DFT results

Task: estimate the r²SCAN+rVV10 result for Si in place of Hf paired with a vacancy of O at the 180° domain wall on (010) in polar orthorhombic (Pca21) HfO2 (with the tetragonal pattern kept and the polar layers in register, charge 0, defect at (0, 0, 0) and (0.25, -0.25, 0.25) of the non-polar parent's cell, 3-fold O site, one defect per 53 Å² of wall).
Answer: distance from Si to its nearest bonded neighbour at the lowest-energy domain-wall site 1.67 Å, q_Bader(Si) at the most stable domain-wall site 3.30 e, distance from Si to its nearest bonded neighbor in the preferred domain 1.67 Å and QTAIM (Bader) net charge of Si in its favored domain 3.30 e